{"formula": "fluorinated ZnO(10-10) surface of wurtzite, 11.9 F per nm²", "case": "surface Zn atom (bonded to 2 F and O, and to Cl of the adsorbate; 1.2 Å below the adsorbate-free surface's top heavy atom) beside reacted ZrCl4 (split into Cl3F2Zr (with F2 from the slab, on O and Zn) and Cl (on Zn)), coverage 0.75 per nm²", "xc": "r2SCAN ΔSCF on r2SCAN+rVV10 geometries", "remark": "its lab check passed, but had no case like this; the surface is metastable, as it has a lower form; other products may be lower", "Zn 2p3/2 BE shift from the substrate signal [eV]": 0.80, "Zn 2p3/2 initial-state shift vs. the substrate line [eV]": 0.10, "core-hole screening contribution to the Zn 2p3/2 BE shift relative to the substrate signal [eV]": 0.70}